Simulation summary

| Crystal | System | Theory | Remark | Adsorbate binding energy (negative = attractive) [eV] |
|---|---|---|---|---|
| BH3 on Me-amd-precovered Rh(111) (2.5 Me-amd/nm²) | 1.57 nm² cell, Me-amd: N,N'-dimethylacetamidinate | r2SCAN+rVV10//rev-vdW-DF2 | the same calculation in rev-vdW-DF2 missed its lab check on clean surfaces; the slab's lower magnetic state isn't used | -3.00 |
| SiH2I2 adsorbed on Si-terminated C54-TiSi2(111) precovered with 10.3 Cl per nm² | 1.36 nm² cell | RPBE//rev-vdW-DF2 | the same calculation in rev-vdW-DF2 missed its lab check on clean surfaces; the surface itself rearranges; the layer rearranges into a lower form than its reference; the layer has a lower arrangement that the search missed; may include a further rebuilding of the surface | 0.31 |